DFT results

compound	space group	system	method	remark	result
the gas-phase dissociative ionization e⁻ + MoO2Br2 → MoO2Br + Br⁺ + 2 e⁻	-	-	CCSD(T)//ωB97X-D3(BJ)	not checked against measurements; some of this molecule's thresholds have a large triples correction	minimum energy thermochemically required for the reaction at 0 K 15.25 eV
m-HfO2	-	calcium substitutional on hafnium, N↑ − N↓ equivalent to 0 μB at q = 0 and 1 μB at q = -1, higher-lying local minimum at q = -1	HISS	one charge is never the lowest (negative U); such values missed their lab check	structural relaxation energy of the q = -1 state from the atomic positions of the q = 0 state 4.53 eV
amorphous InGaZnO4 with 6.9 OH per nm²	-	reaction O-H* + O-W(NtBu)2(NMe2)* → (O)2W(NtBu)2* + HNMe2 (later ligand exchange; following O-H* + W(NtBu)2(NMe2)2 → O-W(NtBu)2(NMe2)* + HNMe2; the grafted W is bonded to one O and one OH of the surface), 1.16 nm² cell	transition-state theory on rev-vdW-DF2//r2SCAN+rVV10	r2SCAN+rVV10 missed its lab check on barriers; one patch of a glass that a learned potential made	base-10 logarithm of the barrier-crossing rate constant in s⁻¹ at 100 °C 1.1; base-10 logarithm of the barrier-crossing rate constant in s⁻¹ at 200 °C 3.6; base-10 logarithm of the barrier-crossing rate constant in s⁻¹ at 300 °C 5.2; base-10 logarithm of the barrier-crossing rate constant in s⁻¹ at 400 °C 6.3
gas-phase ion-pair formation e⁻ + Fe(CO)3(CNMe) → Fe(CO)2(CNMe)⁻ + CO⁺ + e⁻	-	CNMe: methyl isocyanide	r2SCAN-D4//ωB97X-D3(BJ)	not checked against measurements; the double hybrid and the other functionals disagree; a ground state's spin is unsure	minimum energy thermochemically required for the reaction at 0 K 13.97 eV
gas-phase reaction SeClBr → SeCl + Br	-	-	r2SCAN-D4//PBE0-D3(BJ)	-	bond dissociation energy at 298 K (as an enthalpy) 205.3 kJ/mol
zinc blende AlN doped with Ge on 6.25% of cation sites, charge-compensated by cation vacancies on 2.08% of cation sites	-	unstressed, disorder represented by a single Al44Ge3N48 quasirandom cell	HSE06 on r2SCAN+rVV10 geometries	not checked against measurements	VBO vs. wurtzite phase, anion-site alignment 0.14 eV; LUMO level relative to the wurtzite phase's LUMO, aligned at the anions -0.96 eV
In4 Li5	P-3m1, No. 164	structure optimized with r2SCAN	PBEsol + Boltzmann transport with a constant mean free path	the same calculation in r2SCAN missed its lab check	295 K ordinary Hall coeff. (low field, B along a, − for electrons, + for holes) 5.37 ×10⁻¹⁰ m³/C; 295 K low-field ordinary Hall coefficient (B along c, electrons negative, holes positive) 13.0 ×10⁻¹⁰ m³/C; ordinary Hall coefficient R0 in the weak-field limit at 295 K, averaged over directions (negative for electron-like carriers) 7.92 ×10⁻¹⁰ m³/C
Al1 N1	P6_3mc, No. 186	ordered alloy with magnesium at a site fraction x = 1/8 on the aluminum sublattice, wurtzite phase, neutral Al7MgN8 cell with P3m1 symmetry, under uniaxial tensile stress in the [0001] direction	RPBE	-	true stress in tension at 1% strain 2.39 GPa; true stress in tension at 2.5% strain 6.31 GPa; true stress in tension at 5% strain 13.2 GPa; true stress in tension at 7.5% strain 20.0 GPa; true stress in tension at 10% strain 26.0 GPa; true stress in tension at 12.5% strain 30.6 GPa
the reaction TiI4* → TiI3* + I* on N/Ti-terminated TiN(100)	-	-	rev-vdW-DF2	this method puts whole depositions too far uphill; an adsorbed state has a lower form, perhaps behind a barrier	ΔrE for separately adsorbed species -1.39 eV
reaction TiBr4(g) + Si2Cl6(g) + 5 H2(g) → TiSi2(s) + 4 HBr(g) + 6 HCl(g)	-	-	rev-vdW-DF2	this method missed its lab check, putting depositions too far uphill	electronic energy change of the reaction, ΔE 7.55 eV; Gibbs free energy of reaction at 200 °C and 1 bar partial pressure of each gas 5.35 eV; Gibbs free energy of reaction at 300 °C and 1 bar partial pressure of each gas 4.90 eV; Gibbs free energy of reaction at 400 °C and 1 bar partial pressure of each gas 4.47 eV
borophosphosilicate glass with three B and two P to 14 Si (modelled as Si28B6P4O75)	-	reaction P-O + H2 → P-H + H-O of one molecule with one P-O bond, at one 1.57 Å bond picked for a low product, with the attacked P bonded to 4 O, and the leaving O to 1 P and 1 Si at an angle of 163° to the bond	r2SCAN+rVV10	barely checked against measurements; the glass is a bond-switching model; probably about 0.2 eV too low, to judge by coupled cluster on molecules; the highest of 2 saddles; the H passes by way of another atom; a higher saddle may lie on the way	TS energy (relative to the isolated molecule and bare glass) 2.16 eV; activation barrier ΔE‡ referenced to the molecule's most stable precursor state at the bond 2.26 eV
methylated a-SiO2 slab modeling SiOCH, bearing 2.8 Si-CH3 groups and 1.4 OH groups per nm²	-	RuO4 adsorbed on a full inhibitor layer of butanoic acid (bound by nPrCOOH + OH* → C4H7O2* + H2O; 0.7 per nm²), 1.45 nm² surface unit cell	HSE06-D3(BJ)//r2SCAN+rVV10	not checked against measurements; one patch of a glass that a learned potential made; the slab may have a lower form	adsorption energy of the intact molecule, negative when bound -0.47 eV
Cu	Fm-3m	step along [011] on the (100) surface, unreconstructed, one layer high, from the vicinal (5 -1 1) surface with terraces 6.3 Å wide	LDA on rescaled PBEsol geometries	the same calculation in r2SCAN+rVV10 missed its lab check	step formation energy E_step per unit cell along the step 184 meV; E_step per unit length 73.6 meV/Å
GaEt3 adsorbed on bare Ti(0001)	-	coverage 0.84 per nm², reacted: split into GaC2H5 (on Ti), 2 × C2H2 (on Ti) and 6 × H (on Ti), 2 Ga-C and 6 C-H bonds opened	r2SCAN+rVV10	this method missed its lab check; the slab's magnetism is unchecked; the slab's magnetism is probably much exaggerated; other products may be lower	reaction energy for chemisorption from the gas, with reaction at the surface (negative = exothermic) -9.86 eV
sinoite (Si2N2O)	-	carbon substitutional on nitrogen next to a nitrogen vacancy, charge +3, spin 1/2, about C1 symmetry, nucleus: Si with 1 O at 1.62 Å, 2 N at 1.70 to 1.73 Å and 1 C at 1.85 Å, 1.85 Å from the atom with the most spin	DD-PBE0 on HSE06 geometries	-	Voronoi spin population of the atom 0.010 electrons
PdAl2	Fm-3m	-	r2SCAN + Boltzmann transport	this method missed its lab check	phonon contribution to the electrical resistivity at 295 K 6.27 μΩ cm; phonon contribution to the electrical resistivity at 373 K 8.14 μΩ cm; phonon contribution to the electrical resistivity at 673 K 15.1 μΩ cm
CHCCHCHCCH/Ru(10-11) adsorption system	-	-	detailed balance with unit sticking on r2SCAN+rVV10//rev-vdW-DF2	the same calculation in rev-vdW-DF2 missed its lab check on binding energies	log10 of the rate constant for desorption in s⁻¹ at 200 °C -59.5; log10 of the rate constant for desorption in s⁻¹ at 300 °C -45.6; log10 of the rate constant for desorption in s⁻¹ at 400 °C -35.9
Si(111) whose top-layer Si atoms each carry one F	-	etch step (*Si)3SiF + H2O(g) + H2O(g) → (*Si)3Si(OH) + HF(g) + H2O(g) (H2O replacing F, with a second H2O as the proton's relay), surface unit cell of 1.15 nm²	r2SCAN+rVV10	-	zero-point energy contribution to the activation energy from the adsorbed state -0.06 eV; ZPE(TS) − ZPE(separated reactants) 0.15 eV; zero-point-energy correction to the reactant co-adsorption energy before reaction 0.21 eV; ΔZPE of reaction (separated reactants → separated products) -0.02 eV
bimolecular gas-phase abstraction step OH + GeH4 → H2O + GeH3	-	-	ωB97X-D3(BJ)	-	d(O–H) of the new bond in the second product 0.96 Å; Mayer bond order (MBO) of the newly formed O–H bond in the second product 1.00; Hirshfeld atomic charge of O in the second reaction product -0.33 e
2H-MoSe2	P6_3/mmc, No. 194	zirconium substitutional on molybdenum	HSE06	-	distance between Zr and its nearest neighbor Se in the 0 charge state 2.60 Å; Δr(Zr) from the lattice site, q = 0 0.02 Å; distance between Zr and its nearest neighbor Se in the -1 charge state 2.60 Å; Δr(Zr) from the lattice site, q = -1 0.04 Å
C	Fd-3m, No. 227	relaxed (111)[11-2] shear, constant hydrostatic P = 4 GPa, stress and strain measured from the pressurized state	r2SCAN	-	lowest phonon frequency at 28% shear strain (small-supercell wavevectors, translational modes excluded, negative if imaginary) 16.24 THz
Sr-doped polar orthorhombic ZrO2 (Pca2₁) with Sr on 3.12% of cation sites and charge-compensating vacancies on 1.56% of O sites	-	Zr31SrO63 SQS (one configuration), (111) film, in-plane strain 0% biaxial, single domain, long axis labelled 1, polarization axis labelled 3 with its sense taken from the fluorite parent	PBEsol	not checked against measurements	e33 -1.49 C m⁻²; e31 -1.38 C m⁻²; e32 -1.84 C m⁻²; e15 -0.24 C m⁻²; e24 0.70 C m⁻²
free pair of neutral helium and aluminum atoms	-	lowest potential curve found, separated-atom asymptote set to zero	scalar-relativistic Hartree-Fock	not checked against measurements	energy relative to the separated atoms at R = 0.05 Å 5441.7 eV; energy relative to the separated atoms at R = 0.07 Å 3503.3 eV; energy relative to the separated atoms at R = 0.1 Å 2114.8 eV; energy relative to the separated atoms at R = 0.125 Å 1497.4 eV; energy relative to the separated atoms at R = 0.15 Å 1105.8 eV; energy relative to the separated atoms at R = 0.2 Å 658.8 eV
B4 C1	Cm, No. 8	hydrogen substitutional on carbon, 2a site, CN = 4 (B), d_avg = 1.56 Å	HSE06	-	distance between H and its nearest neighbor B in the +1 charge state 1.26 Å; Δr(H) from the lattice site, q = +1 0.89 Å; distance between H and its nearest neighbor B in the 0 charge state 1.31 Å; Δr(H) from the lattice site, q = 0 0.92 Å; distance between H and its nearest neighbor B in the -1 charge state 1.25 Å; Δr(H) from the lattice site, q = -1 0.94 Å